Simulation summary

We ran r2SCAN+rVV10 on Cr(110)/Sn-ended Zr$_2$SnC(0001) and found that its ideal work of separation is 3.12 J m-2, its adhesion work (no more than twice the surface energy of the metal) is 3.12 J m-2, its wetting angle θ is 90.2 ° and its interfacial distance is 2.40 Å. We ran r2SCAN+rVV10 on InSe(0001) [P$\bar{6}$m2] deposited on cubic GaAs(111)A, coincidence cell 2 and found that its ideal work of separation is 0.368 J m-2, its smallest cross-interface atomic separation is 3.01 Å and its interface dipole barrier is -0.158 eV. We ran r2SCAN+rVV10 on InGa4As4P [R3m] and found that its bulk modulus B is 74 GPa. When the PbFCl-type LaSF(001)/tetragonal CdGeAs$_2$(100) interface is calculated with r2SCAN+rVV10 with HSE06 band edges, the valence band offset (LaSF relative to CdGeAs$_2$) is -2.44 eV and the conduction band offset (LaSF relative to CdGeAs$_2$) is -0.544 eV. When In0.25Al0.75P/In0.3125Ga0.6875P on Al0.9375Ga0.0625As(110) is calculated with HSE06 + spin-orbit coupling, the conduction band offset (In$_{0.3125}$Ga$_{0.6875}$P relative to In$_{0.25}$Al$_{0.75}$P) is 0.134 eV, the valence band offset (In$_{0.25}$Al$_{0.75}$P relative to In$_{0.3125}$Ga$_{0.6875}$P) is -0.396 eV, the calculated band gap E$_g$ of In$_{0.25}$Al$_{0.75}$P is 2.14 eV and the calculated band gap E$_g$ of In$_{0.3125}$Ga$_{0.6875}$P is 1.87 eV. When P63/mmc Ti(0001) on R-3m YOF(0001), fit 2 is calculated with r2SCAN+rVV10 with HSE06 band edges (remark: this method failed a lab check: a barrier's change between two metals on one substrate), the barrier height Φ$_{Bn}$ is 1.80 eV and the barrier height Φ$_{Bp}$ is 4.86 eV. We ran r2SCAN+rVV10 with HSE06 band edges on Immm Sr2PdO3(001) on Fd-3m La2Hf2O7(110) and found that its valence band offset (Sr$_2$PdO$_3$ relative to La$_2$Hf$_2$O$_7$) is 1.82 eV and its conduction band offset (Sr$_2$PdO$_3$ relative to La$_2$Hf$_2$O$_7$) is -2.06 eV. We ran r2SCAN, for its lowest face on LuZr [P-6m2] and found that its specific surface energy is 1.38 J m-2 and its work function is 3.60 eV. When orthorhombic Ir$_2$Si(010) deposited on half-Heusler HoNiSb(110) is calculated with r2SCAN+rVV10, the smallest cross-interface atomic separation is 2.22 Å and the interface dipole barrier is 1.61 eV. We ran r2SCAN+rVV10 on cubic SrS(100) deposited on hexagonal GdInO$_3$(10$\bar{1}$0) and found that its ideal work of separation is 1.66 J m-2, its smallest cross-interface atomic separation is 2.48 Å and its interface dipole barrier is -0.109 eV. When I4mm Pb2ZrTiO6(100) [perovskite (110)] on Fd-3m Si(100) is calculated with r2SCAN+rVV10 with HSE06 band edges, the valence band offset (Pb$_2$ZrTiO$_6$ relative to Si) is -2.21 eV. When cubic NiAl(111) deposited on cubic GaP(111)B, coincidence cell 3 is calculated with r2SCAN+rVV10 with HSE06 band edges (remark: this method failed a lab check: a barrier's change between two metals on one substrate), the barrier height Φ$_{Bn}$ is 1.44 eV and the barrier height Φ$_{Bp}$ is 0.772 eV.